- Pb3GeO5 (space group P21): G0W0 from r2SCAN (with r2SCAN's spin-orbit coupling added) calculated least direct gap by G0W0 with spin-orbit coupling 3.66 eV, calculated excess of the least direct gap over the band gap by G0W0 with spin-orbit coupling 0.03 eV